Computed values

When Rh substituting for Si in SiN2 (space group Pa-3) (1 in 16) is calculated with PBEsol+DMFT, the largest lasting moment of a d shell in the paramagnet is 0.572 μB and the largest instantaneous moment of a d shell is 1.331 μB.
We ran PBEsol+DMFT on a Ni-for-Ge substitution (Ni(Ge)) in thortveitite-type Ge2O7Sc2 (1/8 substitution) and found that its largest lasting moment of a d shell in the paramagnet is 1.704 μB and its largest instantaneous moment of a d shell is 1.978 μB.
When a neutral Te vacancy (V(Te)) (site 3 of 4) in ordered Zr0.75Ti0.25Te2 (space group No. 12) (cell size N_atoms = 24) is calculated with PBEsol+DMFT, the largest lasting moment of a d shell in the paramagnet is 0.892 μB and the largest instantaneous moment of a d shell is 1.722 μB.
We ran PBEsol+DMFT on the (110) surface of MnFe3Ni (space group I4mm) (5.9 Å film) and found that its largest lasting moment of a d shell in the paramagnet is 2.652 μB and its largest instantaneous moment of a d shell is 3.119 μB.
When an Au-for-Pd substitution (Au(Pd)) in Al3PdRh2 (space group No. 123) (1/4 substitution) is calculated with PBEsol+DMFT, the largest lasting moment of a d shell in the paramagnet is 0.043 μB and the largest instantaneous moment of a d shell is 1.113 μB.
When a film with its surfaces parallel to the (10-11) planes of FeSn (thickness ~8 Å, Ge replacing the outermost Sn atoms) is calculated with PBEsol+DMFT, the largest lasting moment of a d shell in the paramagnet is 1.892 μB, the largest instantaneous moment of a d shell is 2.354 μB and the mass enhancement of the quasiparticles is 3.813.
When Ru substituting for Ti in LiNbO3-type MgTiO3 (space group R3c) (1 in 8) is calculated with PBEsol+DMFT, the largest lasting moment of a d shell in the paramagnet is 1.726 μB and the largest instantaneous moment of a d shell is 2.073 μB.
We ran PBEsol+DMFT on BaMo2O6 (space group No. 12) and found that its largest lasting moment of a d shell in the paramagnet is 0.000 μB and its largest instantaneous moment of a d shell is 1.539 μB.
When a neutral O vacancy (V(O)) (next to 1 Cu and 1 Ru) in Ba3Cu2O9Ru (space group No. 164) (cell size N_atoms = 30) is calculated with PBEsol+DMFT, the largest lasting moment of a d shell in the paramagnet is 1.892 μB and the largest instantaneous moment of a d shell is 2.344 μB.
We ran PBEsol+DMFT on a neutral Nb vacancy (V(Nb)) in NbZr2 (space group No. 129) (cell size N_atoms = 24) and found that its largest lasting moment of a d shell in the paramagnet is 0.150 μB and its largest instantaneous moment of a d shell is 1.764 μB.
We ran PBEsol+DMFT on Pb substituting for Al (next to 6 Al and 6 Cr) in HfCrAlC (space group P-6m2) (1 in 8) and found that its largest lasting moment of a d shell in the paramagnet is 1.157 μB and its largest instantaneous moment of a d shell is 2.252 μB.
We ran PBEsol+DMFT on Al substituting for Mo in NbMoSi2C4 (space group P3m1) (1 in 4) and found that its largest lasting moment of a d shell in the paramagnet is 0.225 μB and its largest instantaneous moment of a d shell is 1.744 μB.